Crystal  Symmetry  System  Functional  E_form [eV]
InGa2As3  Cm, No. 8  neutral arsenic-site vacancy (V_As) (next to 2 Ga and 2 In), 30-atom simulation cell, with respect to the elemental phases  PBE  2.37
InGaPAs  C222  neutral In-on-Ga antisite, under -2.4% of biaxial strain in the (110) plane (on the ordered crystal's own axes), 32-atom cell, from the pure elements  PBE  0.39